Calculated properties

compound  symmetry  case  functional  result
magnesium cadmium antimonide MgCdSb₄  P2₁  -  HSE06  calculated smallest direct band-gap energy Eg,dir 1.50 eV
intermetallic MgRhIn  I4mm  -  a learned potential, on a structure that the potential relaxed and DFT didn't  mean atomic volume of the structure optimised with a machine-learned potential and not with DFT 16.89 Å³ per atom; E_f (MLIP energy and geometry, not DFT-relaxed) -0.422 eV atom⁻¹; energy relative to competing phases from a machine-learning potential, on a geometry optimized with the potential but not with DFT 43 meV/atom
cinnabar HgTe  P3121  temperature: 600, bands: hse06, carriers: holes, doping: 19  AMSET without the carriers' screening of phonons (r²SCAN's bands fitted to HSE06's, with spin-orbit coupling)  hole mobility at 600 K (AMSET) 6 cm² V⁻¹ s⁻¹; hole mobility μh at 600 K along the second-highest-mobility axis (AMSET) 6 cm² V⁻¹ s⁻¹; relative contribution of polar optical phonons to hole scattering in the pure crystal at 600 K 92 %; polar optical phonon scattering rate of holes in the pure crystal at 600 K 252.4 per ps; μp from AMSET at 600 K and 10¹⁹ holes/cm³ 6 cm² V⁻¹ s⁻¹; σ (p = 10¹⁹ cm⁻³, 600 K, AMSET) 9 S/cm
ScRhSe  F-43m  -  r2SCAN  modulus of rigidity 39 GPa; Young's modulus (Y) 106 GPa